formula	symmetry	method	remark	alloy formation enthalpy from the Pmm2 parent compounds Li$_2$Ca$_2$PAs and Li$_2$Ca$_2$SbAs [meV/atom]
Li$_4$Ca$_4$SbPAs$_2$	Fmm2, No. 42	PET-OMAD-S (machine-learned potential)	doubtful: the cell and its end members may not have kept one structure	10.50